Simulation summary

formula	space group	system	method	remark	result
polar orthorhombic (Pca21) HfO2 with Sc on 12.5% of the cation sites and Ta on 12.5% of the cation sites	-	zero stress, one Hf24Sc4Ta4O64 special quasirandom structure (SQS)	HSE06	not checked against measurements	mean optical permittivity 4.51
MgO	Fm-3m	interstitial H, charge 0, spin 1/2, about Td symmetry, nucleus: Mg with 1 H at 1.87 Å and 6 O at 2.08 to 2.19 Å, 1.87 Å from the atom with the most spin, mean of 4 alike	DD-PBE0 on HSE06 geometries	this charge is never the stable one	quadrupole coupling eQVzz/h of ²⁵Mg -1.14 MHz; net spin on the atom (in its Voronoi cell) -0.002 electrons
gas-phase silylation reaction AlCl3 + SiHCl3 → Al(SiCl3)Cl2 + HCl	-	-	PBE0-D3(BJ)//ωB97X-D3(BJ)	not checked against measurements	activation enthalpy at 298 K (from separated reactants, singlet path) 136.2 kJ/mol
MeNH2 adsorbed on hydroxylated monoclinic HfO2(-111), with 2.3 terminal OH and 2.3 bridging OH per nm²	-	molecular adsorbate, areal density 0.76 nm⁻²	r²SCAN+rVV10	-	net Bader charge on the adsorbate 0.07 e; vacuum level shift on adsorption -0.45 eV
gas-phase dissociative electron attachment e⁻ + GeH3Ph → GeH2Ph⁻ + H	-	-	r²SCAN-D4//ωB97X-D3(BJ)	not checked against measurements	thermochemical threshold energy at 0 K 1.67 eV
dissociative ionization of gaseous HfCl3I into HfCl2I + Cl⁺ + 2 e⁻ by electron impact	-	-	B2GP-PLYP-D3(BJ)//ωB97X-D3(BJ)	not checked against measurements	thermochemical threshold energy at 0 K 18.15 eV
transition state of the gas-phase reaction Hf(CH3CH(CH3)O)4 + SiH3OH → Hf(CH3CH(CH3)O)3(OSiH3) + CH3CH(CH3)OH	-	singlet path; second reactant: a molecular model of a lone silanol, in its smallest model; surface modeled: silica	ωB97X-D3(BJ)	-	H-O distance (forming bond) 1.23 Å; H-O Mayer bond order (forming bond) 0.43
AlF adsorbate on γ-phase TiAl(110) with Al termination	-	-	rev-vdW-DF2	this method missed its lab check on binding energies	harmonic free energy of adsorption at 10 Pa (200 °C) -0.96 eV; harmonic free energy of adsorption at 10 Pa (300 °C) -0.73 eV; harmonic free energy of adsorption at 10 Pa (400 °C) -0.51 eV
surface reaction cyclo[CCH2CH2CCHCH2CH2CH](ads) → cyclo[CCCH2CH2CCHCH2CH2](ads) + H(ads) on Ir(211)	-	-	r²SCAN+rVV10//rev-vdW-DF2	not checked against measurements	reaction energy (each species adsorbed separately) -1.05 eV
deprotonation of [GaCl3(H2O)] to [GaCl3(OH)]⁻ and H⁺ in aqueous solution	-	-	ωB97M-V/SMD//B3LYP-D4 with 12 explicit outer waters	this method missed its lab check; the method's mean absolute error on like measurements is 1.6 log units	pKa at 25 °C 1.7; standard Gibbs energy of reaction at 25 °C 9.7 kJ/mol
amorphous Ga-Zn oxide (Ga:Zn = 1:2)	-	O atom (bonded to 1 Ga and 3 Zn; 3.38 Å from the defect) at interstitial H (charge +1; as a hydroxyl; nearest metals Zn at 2.3 Å, Zn at 2.4 Å, Ga at 2.5 Å, Zn at 2.5 Å and Zn at 2.6 Å)	HSE06 on r²SCAN geometries	such values missed their lab check; a learned potential made the glass	quadrupole coupling C_Q of ¹⁷O 3.39 MHz
hcp Ru bicrystal boundary of symmetric tilt type, GB plane (20-23), tilt axis [1-210]	-	-	LAK + Landauer transport	the same calculation in r2SCAN missed its lab check	specific resistance 0.500 fΩ m²; mean electron reflection probability 46.1 %; Landauer conductance per area 0.9219 ×10¹⁵ S/m²
copper	Fm-3m, cubic	(111) cleavage through a layer of substitutional Fe on Cu sites, Fe coverage 4.52 atoms nm⁻² or 1 per 4 primitive 1×1 cells, no net cell charge, cleavage through a 2.06 Å interlayer gap	r2SCAN	-	rigid separation energy (at a rigid opening of 2.2 Å) 2.941 J/m²; rigid separation energy (rigidly separated, far apart) 3.228 J/m²
single Ru adsorbate per surface cell on the (110) surface of CsCl-type NiAl	-	periodic surface cell of 93 Å²	PBEsol + Boltzmann transport	the same calculation in r2SCAN missed its lab check on pure metals; a lower electronic state was found but not used	diffuseness 1 - p of electron scattering (share of drift momentum lost, 0 if specular) 0.651; added resistivity times thickness per surface of a thick film (averaged over current directions) 8.96 μΩ cm nm; added resistivity times thickness per surface of a thick film (current along [001]) 5.82 μΩ cm nm; added resistivity times thickness per surface of a thick film (current along [1-10]) 12.13 μΩ cm nm; diffuse-scattering cross-section per defect 42.6 Å²; rise in resistivity times thickness over the clean surface's, scaled to one defect per nm² 5.86 μΩ cm nm
copper dialuminide	I4/mcm, tetragonal	Ga substituting for Cu (GaCu)	LAK + defect scattering theory	not checked against measurements	residual resistivity in the dilute limit (averaged over directions) 1.19 μΩ cm per at.%
polar Pca2₁ phase of ZrO2 with 9.38 cat.% Mn and compensating vacancies on 4.69% of O sites	-	zero stress, one Zr29Mn3O61 special quasirandom structure (SQS)	r2SCAN	not checked against measurements; a more distorted form of the stress-free polar phase is lower	Hill bulk modulus 182 GPa; Hill shear modulus 82 GPa
gas-phase DEA pathway of Ru(C2H4)(CO)4 with Ru(CO)4⁻ as the ionic fragment and C2H4 as the neutral fragment	-	-	ωB97M-V//ωB97X-D3(BJ)	not checked against measurements	thermochemical threshold energy at 0 K -0.45 eV
iridium monosilicide	Pnma, orthorhombic	stoichiometric composition	r²SCAN + transition-state theory with r²SCAN vibrations	this method missed its lab check on diffusion in compounds; the perfect crystal would probably distort at 0 K; a lower path may exist; the crystal distorts easily, so it may depend on the cell; may not be converged with the cell's size	Arrhenius activation energy at 300 °C of the net-transport (not tracer) diffusivity of Ir (along c) 4.15 eV; log10 of the net-transport (not tracer) diffusivity of Ir in cm²/s at 100 °C (along c) -58.5; log10 of the net-transport (not tracer) diffusivity of Ir in cm²/s at 300 °C (along c) -38.9; log10 of the net-transport (not tracer) diffusivity of Ir in cm²/s at 400 °C (along c) -33.5; prefactor of the net-transport (not tracer) diffusivity of Ir (along c) 0.004 cm²/s; activation volume of the net-transport (not tracer) diffusivity of Ir (along c) 0.62 atomic volumes
beta-trisilicon tetranitride	P6_3/m, hexagonal	C substituting for Si (CSi), charge +1, Cs symmetry, atom: the defect's C, with 3 N as neighbours	r2SCAN	-	on-site force constant (stiffest axis, with all other atoms held) 51.8 eV/Å²; on-site force constant (middle axis, with all other atoms held) 46.2 eV/Å²; on-site force constant (softest axis, with all other atoms held) 15.8 eV/Å²
alpha-cristobalite SiO2 (101) surface carrying 4.9 × 10¹⁴ single silanols/cm²	-	band of the O-H stretch of OH bonded to Si (the higher in wavenumber of 2 such; one mode per cell) at the reacting site after the step O-Hf(C5H5)(NMe2)2* → O-HfH(C5H5)(NMe2)* + MeN=CH2 (earlier: HfCp(NMe2)3 binds at O-H and loses NMe2 as HNMe2), computational cell 1.6 nm² in area	PBEsol	the product may have lower forms	mean length of the stretching bonds 0.992 Å
clean TiN(100) versus amorphous SiO2 with a surface OH density of 4.1 per nm²	-	initial uptake of (1-ethyl-1,4-cyclohexadiene)(ethylbenzene)ruthenium after the inhibitor butanethiol (100 Pa; a layer with a one-molecule gap in each cell wherever it stays), 10 Pa precursor partial pressure	transition-state theory on optB88-vdW//r²SCAN+rVV10 (no better than guessing on published processes)	r2SCAN+rVV10 missed its lab check on sticking probabilities; first steps on ideal surfaces, not a film's selectivity; one patch of a glass that a learned potential made; the reference surface relaxed to a lower form; the slab has a lower form; this approach missed its lab check on selectivity; uptake on SiO2 is rough; uptake on TiN(100) may be too low	log10 of the uptake rate on TiN(100) over that on SiO2 (150 °C) -47.5
amorphous Al2SiO5	-	reaction Al-O + H2O → Al-OH + H-O of one molecule with one Al-O bond, at one 1.8 Å bond picked as typical, with the attacked Al bonded to 4 O, and the leaving O to 3 Al at angles of 123° and 127° to the bond	r²SCAN on r²SCAN+rVV10 geometries	barely checked against measurements; a learned potential made the glass; other bonds change too; probably about 0.2 eV too low, to judge by coupled cluster on molecules; the search is unsure in glasses with a metal; the attacked bond doesn't fully break	transition-state energy (relative to the free gas and the empty glass) 1.89 eV; activation barrier (from the molecule's lowest state beside the bond) 0.98 eV
the reaction CH4* → CH3* + H* on W(110)	-	-	rev-vdW-DF2	this method missed its lab check	activation barrier from the adsorbed reactant 0.69 eV; energy of the transition state relative to the gas-phase reactant 0.58 eV
amorphous mixed oxide of indium, gallium and zinc in the atomic proportions 1:1:4	-	Zn atom (bonded to 4 O; 3.62 Å from the defect) at interstitial H (charge +1; as a hydroxyl; nearest metals Ga at 2.4 Å, Zn at 2.6 Å, In at 2.6 Å, Ga at 3.1 Å and Ga at 3.5 Å)	LAK on r²SCAN geometries	such values missed their lab check; a learned potential made the glass	quadrupole coupling C_Q of ⁶⁷Zn 21.4 MHz
amorphous mixed oxide of indium, gallium and zinc in the atomic proportions 2:1:2	-	In atom (with a share of the trapped electrons; neighbours O at 2.16, 2.20, 2.25, 2.27 and 2.28 Å; nearest metal Ga at 2.98 Å; 1.94 Å from the defect) at an O vacancy (charge 0; the missing O was bonded to 2 In and 2 Zn; nearest metals Zn at 1.6 Å, Zn at 1.7 Å, In at 1.9 Å, In at 2.6 Å and Ga at 3.4 Å)	r²SCAN ΔSCF	not checked against measurements; a learned potential made the glass	core-level In 3d binding-energy shift (relative to its element's mean in the defect-free film) -0.17 eV
aqueous [W(OH)5(H2O)]⁻ ion	-	oct., spin mult. 3	ωB97M-V/SMD//B3LYP-D4 with 12 explicit outer waters	-	mean total intrinsic atomic orbital charge on the outer waters -0.41 e
a 5-layer stack of WSe2 in AbA BcB AbA BcB CbC stacking	-	sites lettered from the bottom, anions in capitals	r²SCAN+rVV10	not checked against measurements	interlayer binding energy (per interface) 22.04 meV/Å²; electrostatic potential step (vacuum above minus below) -48.2 mV; out-of-plane 2D polarization (positive upward) -0.427 pC/m
indium gallium zinc oxide	P2/m, monoclinic	Se substituting for O (SeO), Ga and Zn ordered in rows, charge +3, spin 1/2, on the O site with 1 Ga and 3 In at a mean 2.15 Å, about C1 symmetry, nucleus: In with 5 O at 2.08 to 2.25 Å and 1 Se at 2.89 Å, 2.89 Å from the atom with the most spin	r²SCAN on HSE06 geometries	this charge is never the stable one; the isotropic part lacks core polarization	isotropic ¹¹⁵In hyperfine coupling a 31.9 MHz; axial ¹¹⁵In hyperfine coupling b (A∥ = a + 2b) 2.76 MHz
O-vacancy defect in a-In-Ga-Zn-O of metal composition In:Ga:Zn = 3:1:2 (atomic)	-	sample #2, 168 atoms	HISS + transition-state theory with r²SCAN prefactors	a learned potential made the glass; not checked against measurements	log10 of the defect's diffusivity in cm²/s (charge +2, at 100 °C) -18.9; log10 of the defect's diffusivity in cm²/s (charge +2, at 200 °C) -15.2; log10 of the defect's diffusivity in cm²/s (charge +2, at 300 °C) -12.8; log10 of the defect's diffusivity in cm²/s (charge +2, at 400 °C) -11.2
HfZrO4	Pc	Sc on Hf's site next to interstitial H, polar orthorhombic phase, Hf and Zr in alternate (001) planes, charge -2, C1 symmetry, local vibrational mode: the highest of 3	PBEsol at r²SCAN's lattice	-	harmonic wavenumber 1487 cm-1
alpha-As2Te3	C2/m	interstitial Zn	r²SCAN+rVV10	-	distance from the Zn atom to its nearest neighbour, As (charge +2) 2.44 Å; distance from the Zn atom to its nearest neighbour, As (charge 0) 2.43 Å
gamma-indium(II) selenide	R3m, rhombohedral	O interstitial (O_i)	r²SCAN+rVV10	-	distance from the O atom to its nearest neighbour, In (charge 0) 2.03 Å